Computed values

Q: What does DFT (r2SCAN) give for Ca7MgC16 (Fmmm) (remark: doubtful: the cell and its end members may not have kept one structure)?
A: The energy relative to the composition-weighted average of MgC2 and CaC2 in their P42/mnm forms is 6.348 meV atom⁻¹.